First-principles data

| Crystal | Symmetry | Case | Method | Remark | Result |
|---|---|---|---|---|---|
| tetragonal Ca4PSn | P4/mmm | (101) face, film thickness 4.1 Å | r²SCAN | - | work function 2.20 eV |
| rhombohedral Bi2O4Sr | R-3m | - | GW (G0W0@r²SCAN) | - | calculated widest gap near the Fermi level 3.294 eV; calculated gap between filled and empty levels 3.294 eV |
| Sc6Al2CN | Fm-3m | - | MVS | - | density of states within about 0.4 eV of the Fermi level 0.338 states/eV per atom |
| Zr2PdNiCu2Ga2 | P-4m2 | neutral Cu vacancy (8-fold site), 32-atom cell, from the pure elements | HSE06 | doubtful: it includes the strain energy of another functional's geometry | defect formation energy 0.00 eV |